Simulation summary

* GaSb, defect pair of H at an interstitial site and a Sb vacancy, q = 0, point group Cs: r2SCAN defect bond length d_H-Ga from a single-k-point calculation in the 64-site supercell 1.571 Å, total spin moment m_spin 0 μB
* zinc-blende GaAs (F-43m), O on As's site next to interstitial H, charge 0, C3v symmetry: RPBE at r²SCAN's lattice (remark: the cell may be too small) defect bond length d_H-Ga from a single-k-point calculation in the 64-site supercell 1.547 Å, average O–Ga bond length (3 bonds of the defect O, 64-site supercell, single k-point) 2.010 Å